r²SCAN run on (40-43) twin boundary in WC-type WC finished: minimum C-C distance = 1.48 angstrom, min. C-W interatomic distance, d_min = 2.10 angstrom, minimum W-W distance = 2.62 angstrom
r²SCAN run on C (carbon) (space group Fd3̄m), under [221] uniaxial tensile stress finished: shortest C–C bond length at peak stress among bonds present in the unstrained crystal = 1.53 angstrom, max. C-C interatomic distance at max. stress (zero-strain neighbor list) = 1.80 angstrom